DFT-r2SCAN predicts that HfZrGe2O8 (space group C2/m) has an electron effective mass of 1.01 m_0.
Experimentally, unstrained SrTiO3 (cubic perovskite, Pm-3m) has a smallest direct gap of 3.75 eV (Γ-Γ). GW (G0W0 from LDA) predicts that SrTiO3 (space group P4mm) (on the lattice of BaTiO3) has a calculated min. direct gap of 4.258 eV.
optB88-vdW gives TiMoS<sub>2</sub>Se<sub>2</sub> (space group P3m1, no. 156) (remark: doubtful: it includes the strain energy of another functional's geometry) a ΔE<sub>f</sub> of -1.0 eV atom⁻¹.
RPBE gives Ge<sub>3</sub>Si<sub>7</sub> (space group Cm, no. 8) (-1.6% axial strain in the [010] direction) a direction-averaged hole mass m<sub>h</sub> (harmonic mean) of 0.182 m_0.
DFT-PBEsol predicts that ScGaN<sub>2</sub> (space group P-6m2, no. 187) (lattice fixed to that of ScAlN<sub>2</sub>) has a mean nearest-neighbor separation of 2.030 angstrom and an average distance from the Ga site to its 5 nearest neighbors of 2.084 angstrom.
revTPSS predicts that Ba<sub>2</sub>PbTiO<sub>6</sub> (space group Pmm2, no. 25) (-3.6% axial strain along [100] at fixed cross-section) has an electron effective mass of 0.27 m_0.
DFT-PBE predicts that Sc<sub>3</sub>Zn<sub>2</sub>InO<sub>8</sub> (space group Cm, no. 8) ((010) plane strained biaxially by +1.5%) has an average volume per atom of 13 Å3/atom.
MACE-MPA-0 (machine-learned potential) gives TiTaN (space group Cmmm, no. 65) (+5.4% [100]/[001] shear strain) an energy difference ΔE with respect to the unstrained lattice of 14.35 meV atom⁻¹ and a shear stress of 6.536 GPa.
DFT-PBE gives Cd2MgSe3 (space group P3m1) (+4.5% uniaxial strain along [1-100], other dimensions held) a direction-averaged hole mass m<sub>h</sub> (harmonic mean) of 0.247 m_0 and a longitudinal stress in uniaxial tension (+) or compression (−) of 3.202 GPa.
rigid-ion Morse (force field) predicts that rhombohedral barium metatitanate (space group R3m, no. 160) (+2% axial strain in the [0001] direction) (remark: doubtful) has an energy difference ΔE with respect to the unstrained lattice of 4.830 meV atom⁻¹ and a longitudinal stress in uniaxial tension (+) or compression (−) of 5.995 GPa.
LAK gives RuFe (space group Pm-3m, no. 221) a total magnetic moment per atom of 2.0 μB per atom.
PET-OMAD-S (machine-learned potential) gives TiMoH (space group Cm) an average volume per atom of 11 Å3/atom.
DFT-PBEsol gives LaGdCuO4 (space group Cmcm) a ΔE<sub>f</sub> of -2.7 eV atom⁻¹.
PET-OMAD-S (machine-learned potential) gives Pb<sub>2</sub>Cd<sub>2</sub>SnS<sub>5</sub> (space group R3m, no. 160) an average volume per atom of 23 Å3/atom.
revPBE predicts that a two-dimensional crystal of Ga<sub>2</sub>Se<sub>2</sub>Te (remark: doubtful) has a work function of 4.8 eV.
PBE+D3(BJ) predicts that AlBNP (space group P-6m2, no. 187) (remark: doubtful) has a ⟨ε<sub>∞</sub>⟩ of 11.30.